DFT results

Ru2AlGa3 (C2)
functional: r2SCAN meta-GGA
remark: doubtful: two programs disagree under PBEsol
ΔE_mix vs. Fddd RuAl2 and Fddd RuGa2: -3.818 meV/atom